Compound & Symmetry & System & Method & Work function [eV] \\
\hline
Au2 Ba8 P1 & C2/m & (110) surface plane, 15.9-Å-thick slab & r2SCAN+D3(BJ)-ATM & 2.25 \\